Computed values

Crystal & Symmetry & Theory & Cell volume per atom [Å3/atom] \\
\hline
Pd$_2$Al & C2/m & r2SCAN+SOC & 15 \\